{"compound": "a-In–Ga–Zn–O with cation ratio In:Ga:Zn = 2:2:1", "system": "O atom (bonded to 2 In and 1 Zn at 2.06 to 2.13 Å), pristine, quenched model 3", "method": "HSE06 on r2SCAN geometries", "remark": "such values missed their lab check; a learned potential made the glass", "quadrupole coupling C_Q of ¹⁷O [MHz]": 6.35}
{"compound": "amorphous In-Ga-Zn oxide (In:Ga:Zn = 1:3:2)", "system": "O atom (bonded to 1 In and 2 Ga at 1.84 to 2.15 Å), defect-free, quenched sample 3", "method": "HSE06 on r2SCAN geometries", "remark": "such values missed their lab check; a learned potential made the glass", "quadrupole coupling C_Q of ¹⁷O [MHz]": 5.35}